{"compound": "Cr-Ni compound CrNi4", "space_group": "I4/m", "method": "r²SCAN", "density of electronic states g(E) within roughly 0.2 eV on either side of the Fermi level [states/eV per atom]": 1.177}
{"compound": "Y2ZrIr3", "space_group": "P4/mmm", "system": "+2% biaxial strain in the (001) plane", "method": "LDA", "remark": "doubtful", "density of electronic states g(E) within roughly 0.2 eV on either side of the Fermi level [states/eV per atom]": 0.649}
{"compound": "ZrTa3Pt2Ge4 (zirconium tantalum platinum germanide)", "space_group": "Cm", "system": "-0.5% uniaxial strain along [001]", "method": "HSE12+SOC", "density of electronic states g(E) within roughly 0.2 eV on either side of the Fermi level [states/eV per atom]": 0.269}
{"compound": "Co-Ru-Al compound CoRuAl", "space_group": "P3m1", "system": "on the lattice of CoAgAl", "method": "LDA", "density of electronic states g(E) within roughly 0.2 eV on either side of the Fermi level [states/eV per atom]": 1.044, "spin polarization around the Fermi energy [%]": -31.48, "largest atomic spin magnetic moment [Bohr magnetons]": 1.705}
{"compound": "WMnSe4 (tungsten manganese selenide)", "space_group": "C2/m", "method": "r²SCAN+rVV10", "density of electronic states g(E) within roughly 0.2 eV on either side of the Fermi level [states/eV per atom]": 0.504, "spin polarization around the Fermi energy [%]": 9.15, "largest atomic spin magnetic moment [Bohr magnetons]": 3.305}
{"compound": "Hf-Co-Sn compound HfCo6Sn", "space_group": "P4/mmm", "method": "GGA-PBEsol", "density of electronic states g(E) within roughly 0.2 eV on either side of the Fermi level [states/eV per atom]": 1.395, "spin polarization around the Fermi energy [%]": -77.70, "largest atomic spin magnetic moment [Bohr magnetons]": 1.227}
{"compound": "La2Ir3GaSi4", "space_group": "P-4m2", "system": "at 6 GPa", "method": "v2-sregTM", "density of electronic states g(E) within roughly 0.2 eV on either side of the Fermi level [states/eV per atom]": 0.627}
{"compound": "Ta-Ru-Co-Al compound TaRuCoAl", "space_group": "Pmmm", "system": "on the lattice of TaRuCoCu", "method": "GGA-PBEsol", "density of electronic states g(E) within roughly 0.2 eV on either side of the Fermi level [states/eV per atom]": 0.572, "mean Fermi speed [10⁵ m/s]": 3.885, "largest atomic spin magnetic moment [Bohr magnetons]": 0.000}
{"compound": "fluorite-type PtAl2", "space_group": "Fm-3m", "system": "+1% uniaxial strain along [111]", "method": "HSE", "density of electronic states g(E) within roughly 0.2 eV on either side of the Fermi level [states/eV per atom]": 0.320, "mean Fermi speed [10⁵ m/s]": 12.24, "E_strained − E_unstrained [meV per atom]": 0.984, "uniaxial normal stress (compression negative) [GPa]": 1.428}
{"compound": "FeCoCd", "space_group": "P63/mmc", "method": "TM", "density of electronic states g(E) within roughly 0.2 eV on either side of the Fermi level [states/eV per atom]": 1.024, "spin polarization around the Fermi energy [%]": -59.96, "largest atomic spin magnetic moment [Bohr magnetons]": 2.826}
{"compound": "In5PSb4", "space_group": "Cmmm", "system": "at 2 GPa", "method": "r²SCAN", "density of electronic states g(E) within roughly 0.2 eV on either side of the Fermi level [states/eV per atom]": 0.432}
{"compound": "Zr-Ti-Bi compound Zr3TiBi4", "space_group": "P3m1", "method": "LDA+SOC", "density of electronic states g(E) within roughly 0.2 eV on either side of the Fermi level [states/eV per atom]": 0.631}
{"compound": "Ti2ZnGa3", "space_group": "Cmmm", "system": "-1.5% uniaxial strain along [100]", "method": "HSE", "density of electronic states g(E) within roughly 0.2 eV on either side of the Fermi level [states/eV per atom]": 0.308}
{"compound": "TiOCl", "space_group": "Pmmn", "method": "rev-vdW-DF2", "remark": "doubtful: the average over energy may be far from the value at the Fermi level itself, and can even change the other way", "density of electronic states g(E) within roughly 0.2 eV on either side of the Fermi level [states/eV per atom]": 0.521}
{"compound": "U-Hf compound U2Hf", "space_group": "P6/mmm", "method": "PBEsol+SOC", "density of electronic states g(E) within roughly 0.2 eV on either side of the Fermi level [states/eV per atom]": 1.833}
{"compound": "Fe-Co compound Fe2Co3", "space_group": "P3m1", "system": "-2% uniaxial strain along [0001]", "method": "r²SCAN", "density of electronic states g(E) within roughly 0.2 eV on either side of the Fermi level [states/eV per atom]": 0.920, "spin polarization around the Fermi energy [%]": -72.93, "largest atomic spin magnetic moment [Bohr magnetons]": 2.791, "E_strained − E_unstrained [meV per atom]": 5.083, "uniaxial normal stress (compression negative) [GPa]": -6.209}
{"compound": "Pt-Cu-Zn compound Pt6Cu2Zn", "space_group": "Fmmm", "method": "HSE12s", "density of electronic states g(E) within roughly 0.2 eV on either side of the Fermi level [states/eV per atom]": 0.453}
{"compound": "Cr-Mn-Al compound Cr2Mn3Al", "space_group": "P4/mmm", "system": "at 2.5 GPa", "method": "SCAN", "density of electronic states g(E) within roughly 0.2 eV on either side of the Fermi level [states/eV per atom]": 0.466}
{"compound": "Hf2VS2Se4", "space_group": "Cm", "system": "on the lattice of Hf2TaS2Se4", "method": "rev-vdW-DF2", "density of electronic states g(E) within roughly 0.2 eV on either side of the Fermi level [states/eV per atom]": 0.499, "spin polarization around the Fermi energy [%]": 81.47, "largest atomic spin magnetic moment [Bohr magnetons]": 1.167}
{"compound": "YScFe2CGe2", "space_group": "Cm", "method": "GGA-PBEsol", "density of electronic states g(E) within roughly 0.2 eV on either side of the Fermi level [states/eV per atom]": 0.558}
{"compound": "InPd6Te (indium palladium telluride)", "space_group": "P4/mmm", "system": "-1% uniaxial strain along [110]", "method": "optB88-vdW", "density of electronic states g(E) within roughly 0.2 eV on either side of the Fermi level [states/eV per atom]": 0.624, "E_strained − E_unstrained [meV per atom]": 0.624, "uniaxial normal stress (compression negative) [GPa]": -1.140}
{"compound": "HfNbCGe", "space_group": "P-3m1", "system": "+2.4% biaxial strain in the (11-20) plane, other dimensions held", "method": "GGA-PBEsol", "density of electronic states g(E) within roughly 0.2 eV on either side of the Fermi level [states/eV per atom]": 0.373, "E_strained − E_unstrained [meV per atom]": 20.70, "average in-plane stress (tensile positive) [GPa]": 9.215}
{"compound": "SnMoS2Se2", "space_group": "Pm", "system": "at 2 GPa", "method": "HSE", "density of electronic states g(E) within roughly 0.2 eV on either side of the Fermi level [states/eV per atom]": 0.171}
{"compound": "PbZn4S3Se2", "space_group": "I4mm", "method": "GGA-PBEsol", "density of electronic states g(E) within roughly 0.2 eV on either side of the Fermi level [states/eV per atom]": 0.110}